First-principles data

Calculations on a (312) slab of Ba2 Cd3 O5 [C2/m, no. 12] with DFT-r2SCAN yield a surface energy γ of 0.75 J m-2.
Calculations on the (20-1) surface of HoWO4Cl [C2/m] with DFT-r2SCAN yield a surface energy γ of 0.48 J m-2.